{"formula": "orthorhombic Ru2PuSi2", "sg": "Fmmm, No. 69", "case": "under biaxial strain of +3.6% in the (001) plane", "xc": "r2SCAN", "remark": "not the ground state", "magnetic moment [μB/atom]": 0.03}
{"formula": "rhombohedral AlIn2TiO6", "sg": "R3, No. 146", "case": "under biaxial strain of +2% in the (0001) plane", "xc": "PBEsol", "magnetic moment [μB/atom]": 0.06}
{"formula": "tetragonal InAg2Gd2", "sg": "P4/mbm, No. 127", "xc": "HSEsol", "magnetic moment [μB/atom]": 3.03}
{"formula": "C4H8CuN2O4", "sg": "P21/c", "xc": "PBEsol+D3(BJ)", "magnetic moment [μB/atom]": 0.05}